Calculated properties

TASK gives As vacancy close to the GaAs(110)/HfO2 interface (interface 1 (HfO2 on the upper (110) face of GaAs), 0.9 Å into GaAs, bonded to 3 Ga + 1 Hf) (remark: one site in one model; a metastable level in HSE06; includes a wider rearrangement of the stack; not converged with the cell's size; the same calculation in HSE06 missed its lab check) a transition level above valence band of GaAs (+1/0) of 0.66 eV and a transition level above valence band of GaAs (0/-1) of 0.57 eV.